Calculations on monoclinic Pb2BrF3 (C2/m) with DFT (r2SCAN) yield a theoretical band gap of 4.07 eV.
Calculations on monoclinic lanthanum chloride (La2Cl5) (P21/m) with hybrid DFT (HSE06) yield a theoretical band gap of 1.26 eV.